Calculated properties

We ran TASK on an O vacancy near the interface of SiO2 on 4H-SiC(1-100) (3.2 Å into the amorphous SiO2 from interface 2, at a site bonded to 2 Si) (remark: one site in one model; one charge is only metastable; the same calculation in HSE06 missed its lab check) and found that its transition level above valence band of 4H-SiC (+1/0) is -1.01 eV.